First-principles data

Formula & Theory & Remark & Result \\
\hline
TiB/c-BN (001) & r²SCAN with HSE06 band edges & this method failed its lab check & electron barrier 2.93 eV; hole barrier 2.85 eV \\
film of CaIn$_2$P$_2$ (10$\bar{1}$2) on Y$_2$S$_3$ (10$\bar{1}$) & r²SCAN+rVV10 & - & work of separation 1.11 J/m²; shortest distance across 2.69 Å; interface dipole 0.54 eV \\